- Zn5Au5Ag2 in C2/m: r2SCAN plasma frequency 7.23 eV, rms Fermi velocity 11.1 ×10⁵ m/s, resistivity times mean free path 10.8 ×10⁻¹⁶ Ω m², lowest plasma frequency 6.64 eV, highest plasma frequency 7.62 eV, resistivity times mean free path along best axis 9.95 ×10⁻¹⁶ Ω m²
- Al8W3 in C2/m: r2SCAN mean Bader charge (W) -3.60 e, mean Bader charge (Al) 1.35 e
- Bi2OS2 in P4/nmm: r²SCAN+rVV10 electrons per atom (filled shells, Bi 6s) 1.9, band centre from the valence band top (filled shells, Bi 6s) -9.61 eV, electrons per atom (filled shells, Bi 6p) 1.7, band centre from the valence band top (filled shells, Bi 6p) -3.72 eV, electrons per atom (filled shells, O 2p) 4.9, band centre from the valence band top (filled shells, O 2p) -3.35 eV
- Ru2YGeC in Cmcm: r2SCAN nearest neighbours (Ru–C) 1.84 Å, nearest neighbours (Ru–Ge) 2.51 Å, nearest neighbours (Y–C) 2.70 Å